Simulation summary

r2SCAN meta-GGA run on YTiNbO6 (P-31c) finished: mean Bader charge (Y) = 2.35 e, mean Bader charge (Ti) = 2.35 e, mean Bader charge (Nb) = 2.87 e, mean Bader charge (O) = -1.26 e
r2SCAN meta-GGA run on cubic YScRu₄ (No. 216) finished: mean Bader charge (Y) = 1.63 e, mean Bader charge (Sc) = 1.58 e, mean Bader charge (Ru) = -0.80 e
r2SCAN+rVV10 run on trigonal CsBiHgBr₆ (No. 149) finished: mean Bader charge (Cs) = 0.87 e, mean Bader charge (Bi) = 1.54 e, mean Bader charge (Hg) = 0.80 e, mean Bader charge (Br) = -0.54 e
r2SCAN meta-GGA run on cubic LaYAl₂ (No. 225) finished: mean Bader charge (La) = 1.01 e, mean Bader charge (Y) = 1.41 e, mean Bader charge (Al) = -1.21 e
r2SCAN meta-GGA run on tetragonal La₂MgAg₃Zn₄ (No. 115) finished: mean Bader charge (La) = 1.51 e, mean Bader charge (Mg) = 1.42 e, mean Bader charge (Ag) = -0.90 e, mean Bader charge (Zn) = -0.43 e
r2SCAN meta-GGA run on orthorhombic Nb₆Mo₅Ru (No. 71) finished: mean Bader charge (Nb) = 0.69 e, mean Bader charge (Mo) = -0.56 e, mean Bader charge (Ru) = -1.34 e
r2SCAN meta-GGA run on cubic InCr₂Se₄ (No. 227) finished: mean Bader charge (In) = 1.06 e, mean Bader charge (Cr) = 1.23 e, mean Bader charge (Se) = -0.88 e
r2SCAN meta-GGA run on hexagonal Al₅O₈ (No. 186) finished: mean Bader charge (Al) = 2.59 e, mean Bader charge (O) = -1.62 e